Calculated properties

formula & space group & theory & remark & ΔHf [eV/atom] & measured \\
\hline
ordered W0.5Mo0.5S1.25Se0.75 & Cm & SevenNet-0+D3(BJ) (machine-learned potential) & - & -0.90 & - \\
MoSiC2 & P63mc & PBEsol & - & 0.29 & - \\
ordered Mg0.5Zn0.5GeO3 & C2/c & PBEsol & - & -1.92 & - \\
CuPt-ordered InAlP2 & R3m & PBE & - & -0.42 & - \\
ordered In0.5Al0.5Se & Cm & LDA & doubtful: it includes the strain energy of another functional's geometry & -0.54 & - \\
NbSe4 & P4/mcc & PBEsol & doubtful: it includes the strain energy of another functional's geometry & -0.58 & - \\
TaW & Cmmm & RPBE & doubtful: it includes the strain energy of another functional's geometry & -0.04 & - \\
YNbO4 & P2/c & LDA & doubtful: it includes the strain energy of another functional's geometry & -3.63 & - \\
ZrPtSi & Pnma & MACE-MPA-0 (machine-learned potential) & - & -1.17 & - \\
ordered AlW0.5Mo1.5 & P2/m & SevenNet-0 (machine-learned potential) & - & -0.08 & - \\
chalcopyrite CuGaSe2 & - & r²SCAN & - & -0.58 & formation enthalpy = -316.6 kJ/mol \\
Li4Ge4Ta3NbO20 & Pm & PBE & - & -2.32 & - \\
ordered ZnS0.5Se0.5 & P63mc & r²SCAN & doubtful: it includes the strain energy of another functional's geometry & -0.90 & - \\
Fe6Co4NiPt & C2/m & r²SCAN & doubtful: it includes the strain energy of another functional's geometry & -0.16 & - \\
ordered Mg0.5Cd0.5Se0.5S0.5 & Cm & LDA & - & -0.94 & - \\
Zr2InC MAX phase & P63/mmc & PBE & doubtful: it includes the strain energy of another functional's geometry & -0.75 & - \\
ordered PtS0.5SeTe0.5 & P3m1 & vdW-DF-cx & doubtful: it includes the strain energy of another functional's geometry & -0.35 & - \\
K5Ba2Sb3 & I4/mmm & PET-MAD-S 1.6 (machine-learned potential) & - & -0.81 & - \\
ThAl2Pt & Cmcm & MACE-MPA-0 (machine-learned potential) & - & -0.83 & - \\
ordered Cs0.5Rb0.5BaI3 & Pmn21 & LDA & doubtful: it includes the strain energy of another functional's geometry & -2.02 & - \\
LiScS2 & R-3m & PET-OMat-S+D3(BJ) (machine-learned potential) & - & -1.94 & - \\
ScGaN2 & P3m1 & PBEsol & - & -1.13 & - \\
HfO2 & P42/nmc & r²SCAN & doubtful: it includes the strain energy of another functional's geometry & -3.87 & HfO2 (monoclinic, P21/c): formation enthalpy = -1145 kJ/mol, or -3.956 eV/atom \\
NaLiNb2O6 & R3 & PW91 & doubtful: it includes the strain energy of another functional's geometry & -2.60 & - \\